ZrNbCN (P4/mmm) | rev-vdW-DF2 | electronic density of states near the Fermi level (within about 0.2 eV): 0.370 states/eV per atom | ⟨v_F⟩: 7.681 10⁵ m/s
Mg3ZnO4 (No. 65), (001) in-plane biaxial strain of -2% | rigid-ion Morse (force field) | E_strained − E_unstrained: 8.553 meV atom⁻¹ | mean in-plane stress (negative in compression): -7.479 GPa
InGaAlN3 (No. 36), (010) in-plane biaxial strain of +0.5% | PBEsol | average volume per atom: 12.4 Å3/atom
LaBiAl2O6 (No. 155) | PBEsol | reciprocal of the direction-averaged inverse hole effective mass: 1.742 m_e
WMo3O8 (P-6m2) | HSE06@PBE | calculated energy band gap: 1.27 eV
elpasolite K2LiFeF6 (No. 225) | r2SCAN | max. atomic spin moment m_s: 4.280 μB
In3Ga2P3As2 (R3m) | SevenNet-0 (machine-learned potential) (remark: without LO-TO splitting) | highest Γ-point phonon frequency: 318 cm^-1
ZrNb2N3 (No. 71), (001) in-plane biaxial strain of +1% | r2SCAN | average volume per atom: 11.3 Å3/atom